Simulation summary

Pb3SSeTe (110) surface (C2/m, No. 12), t_film = 12.4 Å by r²SCAN → electron affinity 3.54 eV
Bi4Sb2S2Te7 (P1, No. 1), sheet, 2-layer slab by TASK (remark: doubtful) → electron affinity 4.46 eV
Pb2STe (R3m), (11-20) surface, 8.5 Å film by r2SCAN+rVV10+SOC → electron affinity 3.63 eV
Ga2SeS (Pmn21), sheet, 2 layers by HSE06+D3 → electron affinity 3.55 eV
PdTl2F6 (P-3m1), (10-11) surface, 10.4 Å film by PBEsol → electron affinity 5.77 eV
Cu2HgSiS2Se2 (Fmm2), (110) surface, 11.1 Å film by PBEsol → electron affinity 5.34 eV
Al2NP (Cm), (010) surface, 6.9 Å film by HISS → electron affinity 3.33 eV
In2Al2S3Se, sheet by r²SCAN → electron affinity 3.89 eV
KAuC2 (110) surface (P4/mmm, No. 123), t_film = 14.9 Å by r²SCAN → electron affinity 2.97 eV
HfZrTiS6 (Cm, No. 8), sheet, 2-layer slab by HLE16 → electron affinity 7.14 eV
BeCd2SeTe2 (100) surface (I-4m2, No. 119), t_film = 8.5 Å by HSE06 → electron affinity 3.46 eV
RbC (010) surface (Pnma, No. 62), t_film = 11.7 Å by HSE06 → electron affinity 0.72 eV
magnesium molybdate (MgMoO4) (C2/c, No. 15), sheet, 2-layer slab by r2SCAN+D3(BJ) → electron affinity 4.91 eV
MgSnN2 (I-42d), (110) surface, 8.5 Å film by r²SCAN → electron affinity 4.27 eV
LaFeO3 (R-3c), (11-20) surface, 8.2 Å film by HSE06 (remark: doubtful) → electron affinity 3.70 eV
Pb2Sn2SeTe3 (010) surface (C2/m, No. 12), t_film = 11.1 Å by PBEsol → electron affinity 4.19 eV
BiSb2GaSe6, neutral Sb monovacancy (5-fold site) in a sheet, 20-atom supercell by GAM (remark: doubtful) → electron affinity 5.07 eV
Pb4S2SeTe (10-10) surface (R-3m, No. 166), t_film = 6.2 Å by SOGGA → electron affinity 4.13 eV
In2Ga4Te3S3, sheet by PBEsol+D3 (remark: doubtful) → electron affinity 4.25 eV
CdMn2Br6 (P-31m), sheet, 2 layers by LDA → electron affinity 4.76 eV
Cd2ZnSe3 (11-20) surface (P3m1, No. 156), t_film = 4.2 Å by PBEsol+D3 → electron affinity 3.80 eV
CsSnS3 (110) surface (P-1, No. 2), t_film = 10.8 Å by PBEsol → electron affinity 3.42 eV
KAgC2 (110) surface (P4/mmm, No. 123), t_film = 9.0 Å by r²SCAN → electron affinity 2.60 eV
AsSe2, sheet by HSE06 → electron affinity 3.92 eV
CdHgSSe (Pmn21), (100) surface, 8.5 Å film by PBEsol → electron affinity 4.53 eV
In5Cl3I2 (100) surface (C2/m, No. 12), t_film = 6.3 Å by PBEsol → electron affinity 3.08 eV
Ba2Se3 (001) surface (P-1, No. 2), t_film = 13.0 Å by r²SCAN → electron affinity 2.34 eV
Ba3In2As4 (110) surface (C2/m, No. 12), t_film = 12.5 Å by r2SCAN+SOC → electron affinity 2.80 eV
RbNaCdO2, (001) film, ~7 Å thick, indexed on the ordered crystal's axes by PBEsol → electron affinity 2.36 eV
calcium magnesium tungstate (Ca2MgWO6) (P21/c, No. 14), (010)-oriented surface, t_film = 11.1 Å by GAM → electron affinity 3.11 eV
PbB2O3F2 (P31m), sheet, 1 layer by TPSS (remark: doubtful) → electron affinity 6.77 eV
CaPtAs (110) surface (Pmc21, No. 26), t_film = 7.8 Å by HISS → electron affinity 3.24 eV